adsorbate-free Ni(111) surface, ordered monolayer of the carboxylic acid C13H10O2 (R-COOH → RCOO* + ½ H2, R = biphenyl-4-yl), 3.85 molecules per nm², 2 per cell by optB88-vdW on rev-vdW-DF2 geometries (remark: not checked against measurements; uncertain by about 0.2 μB) -> change in the ferromagnetic slab's spin magnetic moment on monolayer formation 0.1 μB per molecule